Calculated properties

r2SCAN+rVV10 predicts that one Ni atom on free-standing monolayer 1H-MoS2 with O in place of one S of the upper face (remark: not checked against measurements) has a barrier to pass through the sheet from where it lands (from above) of 3.70 eV and a barrier to pass through the sheet from where it lands (from below) of 4.20 eV. LAK on r2SCAN geometries gives an O atom (bonded to 1 In, 1 Ga and 2 Zn; 2.50 Å from the defect) at an O vacancy holding one H (charge +1; as H on metal; the missing O was bonded to 3 In and 1 Zn; nearest metals Zn at 2.1 Å, In at 2.1 Å, In at 2.6 Å, In at 2.8 Å and Ga at 3.0 Å) in a-InGaZnO$_4$ (remark: such values missed their lab check; a learned potential made the glass; the structure isn't a minimum in HSE06; the sign means little, as η is near 1) a quadrupole coupling C_Q of ¹⁷O of 2.56 MHz. r2SCAN+rVV10 predicts that B-doped wurtzite AlN with B on 4.17% of cation sites ((0001)-oriented film at +2% epitaxial strain, biaxial, one Al$_{46}$B$_2$N$_{48}$ special quasirandom structure, uniform switching through the hexagonal layered (h-BN-type) phase) (remark: this method missed its lab check; real films switch at far lower fields) has an intrinsic coercive field from the path's steepest slope (forward) of 30.4 MV/cm and an intrinsic coercive field from the path's steepest slope (backward) of 30.4 MV/cm. r2SCAN-D4//PBE0-D3(BJ) predicts that the gas-phase reaction AlMe3 + NH3 → AlMe2(NH2) + CH4 (remark: not checked against measurements; the barrier from the reactants' complex may be much higher) has an activation enthalpy at 298 K (one step, from separated reactants) of -3.6 kJ/mol.